Computed values

When a free-standing (100) film of 6 cation layers cut from rutile (P42/mnm) SnO2 (2×1 cell, with 2 HCl taken up on each face per 30 Å² cell) is calculated with one-shot HSE06 on r²SCAN+rVV10 orbitals and geometries (remark: not checked against measurements; sensitive to the arrangement of H; the k-mesh can miss a band edge), the ionisation energy (mean of both faces) is 8.00 eV.
When a free-standing (010) film of 6 cation layers cut from antipolar orthorhombic (Pbca) Hf0.5Zr0.5O2 (indexed on a 10.0 × 5.2 × 5.1 Å cell, Hf and Zr in alternate planes, at -3% biaxial strain, bare) is calculated with r²SCAN+rVV10 (remark: the same calculation in HSE06 missed its lab check; the k-mesh can miss a band edge), the ionisation energy (from the bulk band edge, mean of both faces) is 8.13 eV.
When a T-phase (P42/nmc) HfO$_2$ (100) film with 8 layers of metal ions and vacuum on both sides (indexed on a 3.6 × 3.6 × 5.2 Å cell, with 1 × (O replaced by NH) on each face per 37 Å² cell) is calculated with r²SCAN+rVV10 (remark: not checked against measurements; the film left that phase as it relaxed, and what it became depends on the search; sensitive to the arrangement of H; the k-mesh can miss a band edge), the ionisation energy (mean of both faces) is 5.29 eV, the electron affinity (mean of both faces) is 1.42 eV and the computed band gap (counting any surface states) is 3.87 eV.
We ran r²SCAN+rVV10 on a T-phase (P42/nmc) ZrO$_2$ (101) film with 5 layers of metal ions and vacuum on both sides (indexed on a 3.6 × 3.6 × 5.2 Å cell, with 1 HF taken up on each face per 45 Å² cell) (remark: not checked against measurements; sensitive to the arrangement of H; the k-mesh can miss a band edge) and found that its ionisation energy (mean of both faces) is 7.62 eV, its electron affinity (mean of both faces) is 3.08 eV and its computed band gap (counting any surface states) is 4.54 eV.
When a freestanding (110)-oriented rutile TiO$_2$ (P42/mnm) film 4 cation layers thick (in-plane lattice relaxed, with areas as cut, bare) is calculated with r²SCAN+rVV10 (remark: not checked against measurements; the k-mesh can miss a band edge), the ionisation energy (mean of both faces) is 7.75 eV, the electron affinity (mean of both faces) is 5.25 eV and the computed band gap (counting any surface states) is 2.50 eV.